First-principles data

amorphous SiO2 with 4.1 OH per nm², reaction O-H* + Ru(EtCp)(dmpd) → O-Ru(EtCp)* + Hdmpd (Ru(EtCp)(dmpd) = (2,4-dimethylpentadienyl)(ethylcyclopentadienyl)ruthenium) at a full inhibitor layer of bis(dimethylamino)dimethylsilane (bound by SiMe2(NMe2)2 + H* → SiC4H12N* + C2H7N; 2.1 per nm²), less one molecule per cell,, 1.45 nm² cell / ωB97M-V//r2SCAN+rVV10 (remark: not checked against measurements; from a constrained structure, not a true saddle; one patch of a glass that a learned potential made; the reference layer relaxed to a lower form; the slab has a lower form) / transition-state energy relative to the separated reactants 0.23 eV / ΔE‡ (from the adsorbed state) 1.24 eV / ETS(inhibited) − ETS(uninhibited), each at its best site 0.69 eV